* breaking of the Si-Ge bond in a cluster model of SiGe, Si(GeH₃)(OH)₂-GeH₃, on reaction with F⁻ in the aqueous phase, 6 additional explicit H₂O, etchant at 1 mol L⁻¹, associative reaction path: PBE0-D3(BJ)/SMD//B3LYP-D4 (remark: this method missed its lab check; the change with temperature is unreliable; ωB97M-V's barriers for Ge and SiGe are far above those from measured etch rates) log10 of the Eyring rate per bond in s⁻¹ (80 °C, 1 mol/L of etchant) 5.9
* the aqueous oxidation of the Si-Si bond of SiH(OSiH3)(SiH3)-SiH3 (a cluster model of silicon's native oxide) by H2O2 with HF, 3 further explicit waters, etchant at 1 mol/L, its parts already together, multistep oxidation: r2SCAN-D4/SMD//B3LYP-D4 (remark: this method missed its lab check; the change with temperature is unreliable) log10 of the Eyring rate per bond in s⁻¹ (80 °C, 1 mol/L of preassociated etchant) 1.3
* the aqueous oxidation of the Si-Si bond of SiF2-Si on an edge of a ten-atom cage cut from silicon and capped with H, as on a (100) face (a cluster model of silicon) by H2O2 with NH3, 3 further explicit waters, etchant at 1 mol/L, its parts already together, multistep oxidation: LC-ωPBE-D3(BJ)/SMD//B3LYP-D4 (remark: this method missed its lab check; the change with temperature is unreliable) log10 of the Eyring rate per bond in s⁻¹ (80 °C, 1 mol/L of preassociated etchant) 6.1
* HF/HCl etching of the Si–O bond of Si(OH)₂–O in the cyclic cluster Si(OH)₂O(SiH₂O) modelling strained SiO₂, in aqueous solution, associative mechanism, 3 additional explicit waters, preformed etchant complex at 1 mol/L: LC-ωPBE-D3(BJ)/SMD//B3LYP-D4 (remark: this method missed its lab check; the change with temperature is unreliable) log10 of the Eyring rate per bond in s⁻¹ (80 °C, 1 mol/L of preassociated etchant) 6.7
* HO₂⁻-mediated oxidation of the Si-Si bond of SiF₃-Si(SiH₃)(GeH₃)₂ (cluster model for SiGe) in water, stepwise oxidation mechanism, 3 additional explicit waters, etchant concentration 1 mol/L: LC-ωPBE-D3(BJ)/SMD//B3LYP-D4 (remark: this method missed its lab check; the change with temperature is unreliable) log10 of the Eyring rate per bond in s⁻¹ (80 °C, 1 mol/L of etchant) 4.2
* cleavage of the Sn-O bond of a Sn(OH)₃-OGa(OH)₂(H₂O) model cluster (oxide of In, Ga, Zn or Sn, e.g. IGZO, ITO) by HF in water, microsolvated by 3 extra waters, 1 mol/L etchant, metal binds the entering ligand first: PBE0-D3(BJ)/SMD//B3LYP-D4 (remark: this method missed its lab check; the metal has fewer neighbors than in many solids, so may react far more easily than its film; the metal may hold too few waters; ωB97M-V's barriers on metals are below measured ones; forms with a further bridge, which can be much lower, were left out) log10 of the Eyring rate per bond in s⁻¹ (25 °C, 1 mol/L of etchant) 4.6
* reaction of aqueous HF with the B(NH₂)₂–NHB(NH₂)₂ cluster (BN model) breaking the B–N bond, 3 additional explicit H₂O, etchant at 1 mol L⁻¹, associative reaction path: r2SCAN-D4/SMD//B3LYP-D4 (remark: this method missed its lab check; the change with temperature is unreliable; probably overstates the barrier, as another protonated group would leave first) log10 of the Eyring rate per bond in s⁻¹ (80 °C, 1 mol/L of etchant) 6.7
* Si-Ge bond breaking by HF(aq) plus H₃O⁺(aq) in SiGe modeled as a Si(GeH₃)₃-GeH₃ cluster, 1 M pre-complexed etchant, +3 explicit H2O, direct reaction, no adduct formed: r2SCAN-D4/SMD//B3LYP-D4 (remark: this method missed its lab check; the change with temperature is unreliable; ωB97M-V's barriers for Ge and SiGe are far above those from measured etch rates) log10 of the Eyring rate per bond in s⁻¹ (80 °C, 1 mol/L of preassociated etchant) -10.9
* the aqueous oxidation of the Si-Sn bond of SiH2(OH)-SnH3 (a cluster model of SiGeSn) by H2O2, 3 further explicit waters, etchant at 1 mol/L, multistep oxidation: ωB97M-V/C-PCM//B3LYP-D4 (remark: this method missed its lab check) log10 of the Eyring rate per bond in s⁻¹ (25 °C, 1 mol/L of etchant) -2.1
* oxidative attack of aqueous H₂O₂, together with NH₃, on the Si–Ge bond of the SiGe model cluster SiH₂(OH)-GeH₃, 3 additional explicit water molecules, 1 M preassociated etchant, stepwise oxidation: PBE0-D3(BJ)/SMD//B3LYP-D4 (remark: this method missed its lab check; the change with temperature is unreliable; ωB97M-V's barriers for Ge and SiGe are far above those from measured etch rates) log10 of the Eyring rate per bond in s⁻¹ (80 °C, 1 mol/L of preassociated etchant) 6.0
* aqueous-phase reaction of H₂O₂ with the tin silicate model cluster SnF₃–OSi(OH)₃ that breaks the Sn–O bond but preserves the O–O bond, microsolvated by 3 extra waters, 1 mol/L etchant, metal binds the entering ligand first: r2SCAN-D4/SMD//B3LYP-D4 (remark: this method missed its lab check; the change with temperature is unreliable; the metal has fewer neighbors than in many solids, so may react far more easily than its film; the metal may hold too few waters; ωB97M-V's barriers on metals are below measured ones; forms with a further bridge, which can be much lower, were left out) log10 of the Eyring rate per bond in s⁻¹ (80 °C, 1 mol/L of etchant) 4.5
* Si–Ge bond oxidation in SiH₂(GeH₃)-GeH₃ (SiGe cluster model) by aqueous H₂O₂, stepwise oxidation mechanism, 6 additional explicit waters, etchant concentration 1 mol/L: PBE0-D3(BJ)/SMD//B3LYP-D4 (remark: this method missed its lab check; the change with temperature is unreliable; ωB97M-V's barriers for Ge and SiGe are far above those from measured etch rates) log10 of the Eyring rate per bond in s⁻¹ (80 °C, 1 mol/L of etchant) -4.8
* cleavage of the In–N bond by aqueous OH⁻ in the InCl₂(H₂O)-NHIn(OH)₂(H₂O) cluster model of InN, 3 additional explicit water molecules, 1 M etchant, hydrolysis: r2SCAN-D4/SMD//B3LYP-D4 (remark: this method missed its lab check; the change with temperature is unreliable; the metal has fewer neighbors than in many solids, so may react far more easily than its film; the metal may hold too few waters; ωB97M-V's barriers on metals are below measured ones; forms with a further bridge, which can be much lower, were left out) log10 of the Eyring rate per bond in s⁻¹ (80 °C, 1 mol/L of etchant) 4.5
* aqueous-phase germanium–silicon bond oxidation of Ge(OH)₃-SiH₃ (a model cluster for SiGe) with H₂O₂ as the oxidant and F⁻ present, 3 additional explicit water molecules, 1 M preassociated etchant, stepwise oxidation: PBE0-D3(BJ)/SMD//B3LYP-D4 (remark: this method missed its lab check; the change with temperature is unreliable; B3LYP-D4 and ωB97M-V disagree, so the saddle may be misplaced; ωB97M-V's barriers for Ge and SiGe are far above those from measured etch rates) log10 of the Eyring rate per bond in s⁻¹ (80 °C, 1 mol/L of preassociated etchant) 2.2
* water-induced Si–O bond scission of Si(OH)₂F-OH in aqueous medium, 3 additional explicit water molecules, pure water, associative mechanism: DLPNO-CCSD(T)/CBS//B3LYP-D4 plus ωB97M-V/SMD solvation (remark: this method missed its lab check; the change with temperature is unreliable) log10 of the Eyring rate per bond in s⁻¹ (80 °C, in pure water) 0.8, log10 of the Eyring rate per bond in s⁻¹ (160 °C, in pure water) 1.1
* the aqueous cleavage of the Si-N bond of Si(NH2)2(OH)-NHSiH3 (a cluster model of silicon nitride) by acid hydrolysis with H3O⁺, 1 further explicit water, etchant at 1 mol/L, associative path: PBE0-D3(BJ)/SMD//B3LYP-D4 (remark: this method missed its lab check; the change with temperature is unreliable; probably overstates the barrier, as another protonated group would leave first; with so few waters the barrier may be far off; ωB97M-V's Si-N barriers are far below those from measured etch rates) log10 of the Eyring rate per bond in s⁻¹ (80 °C, 1 mol/L of etchant) -0.3, log10 of the Eyring rate per bond in s⁻¹ (160 °C, 1 mol/L of etchant) 1.8